{"formula": "ScNbB2", "sg": "Amm2", "xc": "PBEsol+DMFT", "largest lasting moment of a d shell in the paramagnet [μB]": 0.142, "largest instantaneous moment of a d shell [μB]": 1.707, "mass enhancement of the quasiparticles": 1.061}
{"formula": "RhZr2", "sg": "I4/mcm", "xc": "PBEsol+DMFT", "largest lasting moment of a d shell in the paramagnet [μB]": 0.000, "largest instantaneous moment of a d shell [μB]": 1.227, "mass enhancement of the quasiparticles": 1.015}
{"formula": "PdAlO2", "sg": "R-3m", "xc": "PBEsol+DMFT", "largest lasting moment of a d shell in the paramagnet [μB]": 0.066, "largest instantaneous moment of a d shell [μB]": 0.879, "mass enhancement of the quasiparticles": 1.232}
{"formula": "RuIr7", "sg": "Fm-3m", "xc": "PBEsol+DMFT", "largest lasting moment of a d shell in the paramagnet [μB]": 0.113, "largest instantaneous moment of a d shell [μB]": 1.561, "mass enhancement of the quasiparticles": 1.033}
{"formula": "MnCo2Pb3", "sg": "Cmmm", "xc": "PBEsol+DMFT", "largest lasting moment of a d shell in the paramagnet [μB]": 3.416, "largest instantaneous moment of a d shell [μB]": 3.578}
{"formula": "V3Re2WP6", "sg": "P-31m", "xc": "PBEsol+DMFT", "largest lasting moment of a d shell in the paramagnet [μB]": 0.201, "largest instantaneous moment of a d shell [μB]": 1.843, "mass enhancement of the quasiparticles": 1.168}
{"formula": "Ta5V", "sg": "P4/mmm", "case": "-3% uniaxial strain along [110]", "xc": "PBEsol+DMFT", "largest lasting moment of a d shell in the paramagnet [μB]": 0.561, "largest instantaneous moment of a d shell [μB]": 1.920, "mass enhancement of the quasiparticles": 1.147}
{"formula": "CrCuTe4", "sg": "P2/m", "case": "on the lattice of CrAuTe4", "xc": "PBEsol+DMFT", "largest lasting moment of a d shell in the paramagnet [μB]": 3.495, "largest instantaneous moment of a d shell [μB]": 3.695}